DFT results

Compound & Symmetry & Case & Functional & Remark & Result \\
\hline
CoPt6In & P4/mmm & - & OFR2 & not the ground state & density of states within about 0.2 eV of the Fermi level 1.042 states/eV per atom; spin polarisation near the Fermi level -14.31 %; largest spin moment on one atom 2.116 μB \\
tetragonal RuIr6Ni & P4/mmm & - & HSE12s & - & density of states within about 0.2 eV of the Fermi level 0.642 states/eV per atom \\
NiZn7 & Fm-3m & - & r2SCAN & - & density of states within about 0.2 eV of the Fermi level 0.236 states/eV per atom \\
RuNi5 & Amm2 & +3.6% biaxial strain in the (010) plane & r2SCAN & - & density of states within about 0.2 eV of the Fermi level 1.193 states/eV per atom; spin polarisation near the Fermi level -60.70 %; largest spin moment on one atom 0.919 μB \\
tetragonal Sr2AgBi & P4/mmm & P4/mmm (form 1) before relaxation & PBEsol & - & density of states within about 0.2 eV of the Fermi level 0.479 states/eV per atom; mean Fermi velocity 7.110 10⁵ m/s \\
TiSi & Cmmm & +1.5% uniaxial strain along [001] & HSE06 & - & density of states within about 0.2 eV of the Fermi level 0.384 states/eV per atom; mean Fermi velocity 5.519 10⁵ m/s; energy relative to the unstrained cell 1.148 meV/atom; uniaxial stress, positive in tension 2.296 GPa \\
orthorhombic Ru2Ir3Ag3 & Pmm2 & with the lattice vectors of Ru2Co3Ag3 & r2SCAN & - & density of states within about 0.2 eV of the Fermi level 1.133 states/eV per atom \\
orthorhombic ReTiSe4 & Cmmm & - & r2SCAN & - & density of states within about 0.2 eV of the Fermi level 0.793 states/eV per atom \\
rhombohedral NaUO4 & R-3m & (0001) plane strained biaxially by +3.6% & r2SCAN & - & density of states within about 0.2 eV of the Fermi level 0.412 states/eV per atom; mean in-plane stress, positive in tension 8.717 GPa \\
delafossite PdCoO2 & R-3m & shear strain of +1.5% between the [1-100] and [0001] directions & r2SCAN+rVV10 & - & density of states within about 0.2 eV of the Fermi level 0.118 states/eV per atom; energy relative to the unstrained cell 0.429 meV/atom; shear stress 0.907 GPa \\
LaY2RhPd2Al3 & Amm2 & - & r2SCAN & - & density of states within about 0.2 eV of the Fermi level 0.647 states/eV per atom \\
monoclinic Mg3Y4Co2 & P2/m & - & MS-PBEl & - & density of states within about 0.2 eV of the Fermi level 0.790 states/eV per atom \\
tetragonal Ti2Co2Ag & P4/mbm & with the lattice vectors of Hf2Co2Ag & r2SCAN & - & density of states within about 0.2 eV of the Fermi level 0.831 states/eV per atom; shear modulus (Hill average) 40.59 GPa; Young's modulus (Hill average) 102.9 GPa; elastic constant C11 118.9 GPa; elastic constant C12 68.43 GPa; elastic constant C13 39.29 GPa \\
orthorhombic TiNb2Mo3 & Cmmm & (010) plane strained biaxially by +0.75% & AM05 & - & density of states within about 0.2 eV of the Fermi level 1.067 states/eV per atom \\
monoclinic RhAg3Cu4 & P2/m & (001) plane strained biaxially by +2.4% & HSE06 & - & density of states within about 0.2 eV of the Fermi level 0.362 states/eV per atom \\
tetragonal La2Ir3CuGa4 & P-4m2 & +2% biaxial (110) strain at constant perpendicular cell length & PBEsol & - & density of states within about 0.2 eV of the Fermi level 0.720 states/eV per atom; energy relative to the unstrained cell 12.31 meV/atom; mean in-plane stress, positive in tension 5.088 GPa \\
monoclinic Sr2ZrIrO6 & C2/m & - & r2SCAN+D3(BJ) & - & density of states within about 0.2 eV of the Fermi level 0.341 states/eV per atom; spin polarisation near the Fermi level -90.67 %; largest spin moment on one atom 0.523 μB \\
trigonal MoWSi2C4 & P3m1 & - & SCAN & - & density of states within about 0.2 eV of the Fermi level 0.414 states/eV per atom \\
alpha-Ta2C & - & - & TPSS & - & density of states within about 0.2 eV of the Fermi level 0.236 states/eV per atom; mean Fermi velocity 4.572 10⁵ m/s \\
W2MoO6 & P-31m & - & WC & - & density of states within about 0.2 eV of the Fermi level 0.417 states/eV per atom \\
cubic TiAl7 & Fm-3m & (001) plane strained biaxially by +2% & LDA & - & density of states within about 0.2 eV of the Fermi level 0.657 states/eV per atom; energy relative to the unstrained cell 5.844 meV/atom; mean in-plane stress, positive in tension 2.927 GPa \\
orthorhombic HfNi2Ru4Zn & Amm2 & -2.25% biaxial (001) strain at constant perpendicular cell length & AM05 & - & density of states within about 0.2 eV of the Fermi level 0.898 states/eV per atom \\
hexagonal ScTe & P63/mmc & - & HISS & doubtful: the k-mesh, or the interpolation on it, may be too coarse & density of states within about 0.2 eV of the Fermi level 0.440 states/eV per atom \\
trigonal Gd2Pd6In & P-3m1 & uniaxially strained by +1.5% along [0001] & r2SCAN & doubtful & density of states within about 0.2 eV of the Fermi level 0.355 states/eV per atom \\
Sr2CoGe & R3m & - & PBEsol & - & density of states within about 0.2 eV of the Fermi level 1.030 states/eV per atom \\
orthorhombic IrNi4 & Immm & - & PBEsol & - & density of states within about 0.2 eV of the Fermi level 1.731 states/eV per atom; spin polarisation near the Fermi level -20.65 %; largest spin moment on one atom 0.514 μB \\
tetragonal CrNi2Ga & P4/mmm & - & r2SCAN & - & density of states within about 0.2 eV of the Fermi level 0.569 states/eV per atom; mean Fermi velocity 3.753 10⁵ m/s; spin polarisation near the Fermi level 25.65 %; shear modulus (Hill average) 73.54 GPa; Young's modulus (Hill average) 192.0 GPa; elastic constant C11 240.9 GPa \\
trigonal CoAl4Cu3 & P3m1 & - & PBEsol & - & density of states within about 0.2 eV of the Fermi level 0.413 states/eV per atom; spin polarisation near the Fermi level -10.05 %; largest spin moment on one atom 0.586 μB \\
tetragonal Ti4CoCu3 & I4mm & - & MGGAC & - & density of states within about 0.2 eV of the Fermi level 0.738 states/eV per atom \\
orthorhombic Si2CSn & Pmm2 & - & SCAN & doubtful: the average over energy may be far from the value at the Fermi level itself, and can even change the other way & density of states within about 0.2 eV of the Fermi level 0.403 states/eV per atom \\
cubic InSe & Pm-3m & with the lattice vectors of InTe & SCAN & - & density of states within about 0.2 eV of the Fermi level 0.640 states/eV per atom; mean Fermi velocity 5.521 10⁵ m/s \\
orthorhombic Pt3AgCu4 & Pmm2 & uniaxially strained by -3% along [010] & PBEsol & - & density of states within about 0.2 eV of the Fermi level 0.493 states/eV per atom; uniaxial stress, positive in tension -1.910 GPa \\